First-principles data

## OH-terminated SiO2(101) (α-cristobalite, single silanols, 4.9 OH nm⁻²), etch step (*CH2)(*O)2SiF + HF(g) + H2O(g) → (*CH2)(*O)SiF2 + *OH + H2O(g) (HF breaking the Si-O back bond, with H2O as the proton's relay; CH2 in place of one of the site's O neighbours), 1.63 nm² cell
RPBE//r2SCAN+rVV10 results
remark: not checked against measurements
coadsorption energy E_coads of both reactant molecules (negative = bound): -0.79 eV
energy of the separated products relative to the separated reactants: 0.56 eV
ΔE_rxn (separated reactants → separated products, best site found): -0.04 eV
energy of the adsorbed products relative to the separated reactants: 0.43 eV

## Si(111):H with one H per top Si, etch step (*Si)GeF3 + HF(g) + H2O(g) → *SiH + GeF4(g) + H2O(g) (HF breaking the last Ge-Si back bond, with H2O as the proton's relay), 1.15 nm² cell
RPBE//r2SCAN+rVV10 results
remark: not checked against measurements
coadsorption energy of the two molecules before reaction (negative = bound): -0.35 eV
net reaction energy including product desorption, relative to the separated reactants: 0.16 eV
reaction energy before product desorption, relative to the separated reactants: 0.20 eV
co-desorption energy of the two gaseous products: -0.04 eV